Calculated properties

According to DFT (r2SCAN), a (013)-oriented orthorhombic As2Sc3 surface (Pnma) has a ΔE_ads of undissociated H2 at the r²SCAN level of -0.27 eV.
At the DFT (r2SCAN) level, a (0001)-oriented trigonal O8RbTmW2 surface (P-3m1) shows a ΔE_ads of undissociated H2 at the r²SCAN level of -0.08 eV.
According to DFT (r2SCAN), the (010) surface of NaV2O4 (Pnma) has a ΔE_ads of undissociated H2 at the r²SCAN level of -0.10 eV.
According to DFT (r2SCAN), a (31-1)-oriented monoclinic Ba2O8Ti3 surface (C2/m) has a ΔE_ads of undissociated H2 at the r²SCAN level of -0.10 eV.
At the DFT (r2SCAN) level, the (100) surface of Zn2GeSiP4 (I-4) shows a ΔE_ads of undissociated H2 at the r²SCAN level of -0.05 eV.
According to DFT (r2SCAN), a (011)-oriented monoclinic Cd3O8P2 surface (P21/c) has a ΔE_ads of undissociated H2 at the r²SCAN level of -0.18 eV.
According to DFT (r2SCAN), a (001)-oriented scheelite-type CaO4W surface has a ΔE_ads of undissociated H2 at the r²SCAN level of -0.11 eV.
At the DFT (r2SCAN) level, the (11-20) surface of Zn4Se3S (R3m) shows a ΔE_ads of undissociated H2 at the r²SCAN level of -0.06 eV.